Within r²SCAN+rVV10, tetragonal La₄Bi₂Te (I4̄2d) is found to have a rigidity modulus of 28.1 GPa, an elastic modulus of 72.3 GPa, a Poisson's ratio σ of 0.29, a density ρ of 7.88 g cm⁻³, a B of 56.9 GPa and a universal anisotropy index A^U of 0.44.
Within r2SCAN, orthorhombic Y₃ScGe₂C (Immm) is found to have a rigidity modulus of 62.4 GPa, an elastic modulus of 151 GPa, a Poisson's ratio σ of 0.21, a density ρ of 4.99 g cm⁻³, a B of 85.7 GPa and a universal anisotropy index A^U of 0.26.
tetragonal Y₂Cu₂Bi (P4/mbm) was studied in r2SCAN, where its rigidity modulus equals 39.3 GPa, its elastic modulus equals 100 GPa, its Poisson's ratio σ equals 0.28, its density ρ equals 7.77 g cm⁻³, its B equals 75.6 GPa and its universal anisotropy index A^U equals 0.00.
Within r²SCAN+U, orthorhombic Sr₂Ti₂O₅ (Pbam) is found to have a rigidity modulus of 72.1 GPa, an elastic modulus of 180 GPa, a Poisson's ratio σ of 0.25, a density ρ of 4.89 g cm⁻³, a B of 116 GPa and a universal anisotropy index A^U of 0.19.